First-principles data

1. Mo(100) slab, initially bare, with Cl surface coverage of 15.2 atoms per square nanometre, surface area of 0.79 nm² per cell: rev-vdW-DF2//r²SCAN+rVV10 (remark: a rebuilt layer, which a real surface needn't reach; r2SCAN+rVV10 missed its lab check on level shifts; r2SCAN+rVV10's magnetism here may be an artefact) work function Φ 5.67 eV, work function change relative to the unmodified surface 1.31 eV
2. gas-phase dissociative electron attachment e⁻ + Ta(tBu)Cl4 → Ta(tBu)Cl3 + Cl⁻: ωB97M-V//ωB97X-D3(BJ) (remark: not checked against measurements) thermochemical threshold at 0 K 0.02 eV
3. amorphous HfO2 with a surface OH concentration of 6.7 per nm², reaction O-H* + MoO2Cl2 → O-MoO2Cl* + HCl (first ligand exchange), A = 1.19 nm² per surface cell: RPBE//r²SCAN+rVV10 (remark: r2SCAN+rVV10 missed its lab check on barriers; one patch of a glass that a learned potential made; other bonds change too; the saddle may be that of another motion) barrier for the back reaction of the adsorbed products 0.15 eV, energetic span δE, max(E_j − E_i) with state j after state i, desorption included 0.20 eV
4. reaction in water of the OH⁻ anion with the silicon nitride model compound Si(NH2)2F-NHSiH3 to break the Si–N bond, extra explicit waters: 2, etchant: 1 M, mechanism: associative: PBE0-D3(BJ)/SMD//B3LYP-D4 (remark: this method missed its lab check; ωB97M-V's Si-N barriers are far below those from measured etch rates) effective activation Gibbs energy at 25 °C (maximum rise above the lowest preceding minimum, reactants included) 53.8 kJ mol⁻¹, base-10 logarithm of the per-bond Eyring rate in s⁻¹ at 25 °C and an etchant concentration of 1 mol L⁻¹ 3.4
5. fluorine substituting for oxygen in amorphous indium gallium zinc oxide (In:Ga:Zn = 4:2:3), Fermi level at E_c, μ referenced to ½E[F2] and ½E[O2]: HSE06 (remark: a learned potential made the glass; not checked against measurements; some of its traps are shallow in r2SCAN, and may ionise in a larger cell) standard deviation of the defect formation energy across sites (q = -1) 0.47 eV
6. antipolar orthorhombic (Pbca) HfO2 with Ba on 3.12% of the cation sites and compensating vacancies on 1.56% of the O sites, clamped to the polar phase's (001) plane at -3% biaxial strain, in its own lowest orientation, one quasi-random Hf31BaO63 cell: HSE06 on r²SCAN+rVV10 geometries (remark: not checked against measurements) ΔE vs. polar Pca21 film -98.4 meV per formula unit
7. alpha-quartz silicon(IV) oxide (P3_221), Cr substitutional on Si (CrSi), 0 charge state, S = 1, near-C2 symmetry: r²SCAN on HSE06 geometries spin population summed over all Cr atoms 1.78 electrons, spin population summed over all O atoms 0.20 electrons, spin population summed over all Si atoms 0.02 electrons
8. (-112) twin boundary of monoclinic ZrO2: r2SCAN (remark: a lower structure may exist; may depend on the cell's size) nearest-neighbor O-O distance 2.45 Å, minimum O-Zr distance 1.96 Å, nearest-neighbor Zr-Zr distance 3.28 Å
9. gaseous SiH3(OPh)⁺, doublet, cation of: (phenoxy)silane: ωB97X-D3(BJ) distance between the central Si atom and a coordinating H atom 1.476 Å, Si–O interatomic distance 1.742 Å, narrowest H–Si–H angle 113 deg, maximum H–Si–H valence angle 115 deg, minimum H-Si-O angle 103 deg, maximum H-Si-O angle 105 deg
10. one Cu atom on free-standing monolayer 1T-PtSe2 with one Pt vacancy: HSE06+rVV10 on r²SCAN+rVV10 geometries (remark: the same calculation in r2SCAN+rVV10 missed its lab check; may not be converged) energy at the top of the pass-through barrier, relative to the atom far from the sheet -1.98 eV, relative energy of the pass-through transition state (zero: adatom on pristine sheet) -0.27 eV
11. neutral V atom interacting with a neutral Se atom in vacuum, lowest state found, head-on (180° c.m. scattering), c.m. energies: scalar-relativistic LDA (remark: not checked against measurements) apsis of the collision at 1000 eV 0.542 Å, apsis of the collision at 3000 eV 0.3804 Å
12. amorphous In3GaZn2O8 with an amorphous Al2O3 overlayer, O atom (bonded to 1 H at 1.01 Å, 1 Zn at 2.02 Å and 2 In at 2.12 to 2.41 Å; bonded to the added H; 6.6 Å into the amorphous In3GaZn2O8 from the interface) at Sn on In's site with added H (charge +2; 7.1 Å into the amorphous In3GaZn2O8 from the interface) in a stack: HSE06 (remark: one small model of the interface) ground-state intrinsic atomic orbital (IAO) charge on the oxygen atom -0.86 e
13. polar orthorhombic (Pca21) Hf0.75Zr0.25O2 with uncompensated vacancies on 4.69% of the O sites, stress-free, one quasi-random Hf24Zr8O61 cell, single domain, axis 1 the long one and 3 along the polarization as counted from fluorite: r2SCAN (remark: not checked against measurements) elastic constant C44 90 GPa, elastic constant C55 86 GPa, elastic constant C66 127 GPa
14. tetragonal (P42/nmc) Hf0.5Zr0.5O2 with Ca on 6.25% of the cation sites and compensating vacancies on 3.12% of the O sites, clamped to the polar phase's (111) plane at -2% biaxial strain, in its own lowest orientation, one quasi-random Hf15Zr15Ca2O62 cell: r²SCAN+rVV10 (remark: this method missed its lab check; the tetragonal cell is distorted, and is tetragonal only on average) orientationally averaged static dielectric constant, clamped cell 23.7, out-of-plane static dielectric constant (constant strain, fourfold axis ~55° from the surface normal) 26.4, minimum principal value of the static relative permittivity tensor at fixed strain 21.4, intermediate principal static dielectric constant at constant strain 23.0, largest principal static ε_r at constant strain 26.6
15. gas-phase dissociative ionization e⁻ + Ir(EtCp)(C2H4) → Ir(C2H4)⁺ + EtCp + 2 e⁻: B2GP-PLYP-D3(BJ)//ωB97X-D3(BJ) (remark: not checked against measurements) thermochemical threshold at 0 K 11.85 eV
16. wolfram (Im-3m), coherent twin interface on the (112) plane, ε_∥ = −2% (biaxial, in-plane, tension positive): r2SCAN (remark: not checked against measurements) fault energy per unit area 750 mJ/m²